First-principles data

[r²SCAN] a-InGaO (In:Ga = 1:1), O atom (bonded to 3 In and 1 Ga; 3.34 Å from the defect) at interstitial H (charge +1; as a hydroxyl; nearest metals In at 2.6 Å, In at 2.6 Å, In at 3.0 Å, In at 3.4 Å and In at 3.4 Å) (remark: not checked against measurements; a learned potential made the glass; without the cell's charged background, about 0.2 eV higher per unit of positive charge; with the core hole its sign may differ): initial-state O 1s binding-energy shift (relative to its element's mean in the defect-free film) = -0.03 eV, initial-state O 1s binding-energy shift (relative to the same atom without the defect) = -0.08 eV
[r²SCAN] a-GaZnO (Ga:Zn = 1:1), O atom (bonded to 4 Zn; 3.07 Å from the defect) at an O vacancy holding one H (charge -1; as H on metal; the missing O was bonded to 2 Ga and 1 Zn; nearest metals Ga at 1.9 Å, Zn at 2.1 Å, Ga at 2.6 Å, Zn at 3.0 Å and Zn at 3.1 Å) (remark: not checked against measurements; a learned potential made the glass; metals trap two of the electrons; without the cell's charged background, about 0.2 eV higher per unit of positive charge; with the core hole its sign may differ): initial-state O 1s binding-energy shift (relative to its element's mean in the defect-free film) = -0.51 eV, initial-state O 1s binding-energy shift (relative to the same atom without the defect) = 0.07 eV
[r²SCAN] glassy Ga2O3, O atom (bonded to 3 Ga; 2.81 Å from the defect) at interstitial H (charge +1; as a hydroxyl; nearest metals Ga at 2.5 Å, Ga at 2.5 Å, Ga at 2.6 Å, Ga at 2.8 Å and Ga at 2.8 Å) (remark: not checked against measurements; a learned potential made the glass; without the cell's charged background, about 0.2 eV higher per unit of positive charge; with the core hole its sign may differ): initial-state O 1s binding-energy shift (relative to its element's mean in the defect-free film) = -0.31 eV, initial-state O 1s binding-energy shift (relative to the same atom without the defect) = 0.07 eV
[r²SCAN] amorphous indium gallium zinc oxide with an atomic ratio of In:Ga:Zn = 1:4:1, O atom (bonded to 1 In and 2 Ga; 3.38 Å from the defect) at an O vacancy (charge 0; the missing O was bonded to 3 In and 1 Ga; nearest metals Ga at 1.6 Å, In at 1.8 Å, In at 2.6 Å, In at 2.7 Å and Ga at 3.2 Å) (remark: not checked against measurements; a learned potential made the glass; with the core hole its sign may differ): initial-state O 1s binding-energy shift (relative to its element's mean in the defect-free film) = 0.16 eV, initial-state O 1s binding-energy shift (relative to the same atom without the defect) = -0.06 eV
[r²SCAN] amorphous indium gallium zinc oxide with an atomic ratio of In:Ga:Zn = 1:3:2, O atom (bonded to 2 Ga and 1 Zn; 3.05 Å from the defect) at an O vacancy (charge 0; the missing O was bonded to 1 In and 2 Zn; nearest metals Zn at 1.8 Å, In at 1.8 Å, Zn at 1.8 Å, In at 3.4 Å and In at 3.4 Å) (remark: not checked against measurements; a learned potential made the glass; with the core hole its sign may differ): initial-state O 1s binding-energy shift (relative to its element's mean in the defect-free film) = 0.24 eV, initial-state O 1s binding-energy shift (relative to the same atom without the defect) = 0.17 eV
[r²SCAN] amorphous indium gallium zinc oxide with an atomic ratio of In:Ga:Zn = 1:2:1, O atom (bonded to 3 In and 1 Ga; to 2 In and 1 Ga without the defect; 3.10 Å from the defect) at an O vacancy holding two H (charge +2; as one H on metal and a hydroxyl; the missing O was bonded to 2 In, 1 Ga and 1 Zn; nearest metals Zn at 2.0 Å, In at 2.2 Å, In at 2.3 Å, Ga at 2.5 Å and In at 3.4 Å) (remark: not checked against measurements; a learned potential made the glass; without the cell's charged background, about 0.2 eV higher per unit of positive charge; with the core hole its sign may differ): initial-state O 1s binding-energy shift (relative to its element's mean in the defect-free film) = 0.14 eV, initial-state O 1s binding-energy shift (relative to the same atom without the defect) = 0.39 eV
[r²SCAN] amorphous InGaZnO4 (cooled at 3 K/ps), O atom (bonded to 1 Ga and 3 Zn; 2.70 Å from the defect) at an O vacancy holding one H (charge -1; as H on metal; the missing O was bonded to 2 In and 2 Zn; nearest metals In at 1.7 Å, Zn at 1.9 Å, In at 2.1 Å, Zn at 2.4 Å and Ga at 3.4 Å) (remark: not checked against measurements; a learned potential made the glass; it may ionize in a larger cell; metals trap two of the electrons, and in HSE06 such forms are almost never as stable as charge +1; without the cell's charged background, about 0.2 eV higher per unit of positive charge; with the core hole its sign may differ): initial-state O 1s binding-energy shift (relative to its element's mean in the defect-free film) = -0.28 eV, initial-state O 1s binding-energy shift (relative to the same atom without the defect) = 0.34 eV
[r²SCAN] a-InZnO (In:Zn = 1:3), O atom (bonded to 4 Zn; 2.96 Å from the defect) at interstitial H (charge -1; as a hydroxyl; nearest metals Zn at 2.4 Å, Zn at 2.4 Å, Zn at 2.7 Å, Zn at 2.8 Å and Zn at 2.9 Å) (remark: not checked against measurements; a learned potential made the glass; it may ionize in a larger cell; metals trap two of the electrons, and in HSE06 such forms are almost never as stable as charge +1; includes a lasting rearrangement of the glass; without the cell's charged background, about 0.2 eV higher per unit of positive charge; with the core hole its sign may differ): initial-state O 1s binding-energy shift (relative to its element's mean in the defect-free film) = -0.17 eV, initial-state O 1s binding-energy shift (relative to the same atom without the defect) = -0.45 eV
[r²SCAN] a-GaZnO (Ga:Zn = 1:2), O atom (neighbours Zn at 1.91 Å (which has 4 O), Ga at 1.95 Å (5 O), Zn at 2.01 Å (4 O), Zn at 2.02 Å (5 O)), defect-free, quenched sample 4 (remark: not checked against measurements; a learned potential made the glass): initial-state O 1s binding-energy shift (relative to its element's mean in the defect-free film) = -0.46 eV
[r²SCAN] amorphous In-Ga oxide (In:Ga = 2:1), O atom (bonded to 3 In; 3.88 Å from the defect) at an O vacancy holding one H (charge +1; as H on metal; the missing O was bonded to 4 In; nearest metals In at 2.1 Å, In at 2.1 Å, In at 2.4 Å, In at 2.5 Å and Ga at 3.4 Å) (remark: not checked against measurements; a learned potential made the glass; without the cell's charged background, about 0.2 eV higher per unit of positive charge; with the core hole its sign may differ): initial-state O 1s binding-energy shift (relative to its element's mean in the defect-free film) = -0.21 eV, initial-state O 1s binding-energy shift (relative to the same atom without the defect) = 0.20 eV
[r²SCAN] a-GaZnO (Ga:Zn = 5:1), O atom (bonded to 3 Ga and 1 Zn; 2.54 Å from the defect) at an O vacancy (charge +2; the missing O was bonded to 2 Ga and 2 Zn; nearest metals Ga at 2.2 Å, Ga at 2.4 Å, Zn at 2.5 Å, Zn at 2.8 Å and Ga at 3.4 Å) (remark: not checked against measurements; a learned potential made the glass; without the cell's charged background, about 0.2 eV higher per unit of positive charge; with the core hole its sign may differ): initial-state O 1s binding-energy shift (relative to its element's mean in the defect-free film) = 0.85 eV, initial-state O 1s binding-energy shift (relative to the same atom without the defect) = 0.40 eV
[r²SCAN] amorphous indium gallium zinc oxide with an atomic ratio of In:Ga:Zn = 3:1:2, O atom (bonded to 2 In and 2 Zn; 3.07 Å from the defect) at an O vacancy holding two H (charge +2; as one H on metal and a hydroxyl; the missing O was bonded to 1 In and 2 Zn; nearest metals Zn at 1.9 Å, Zn at 2.0 Å, In at 2.1 Å, In at 3.3 Å and Ga at 3.4 Å) (remark: not checked against measurements; a learned potential made the glass; without the cell's charged background, about 0.2 eV higher per unit of positive charge; with the core hole its sign may differ): initial-state O 1s binding-energy shift (relative to its element's mean in the defect-free film) = 0.24 eV, initial-state O 1s binding-energy shift (relative to the same atom without the defect) = 0.27 eV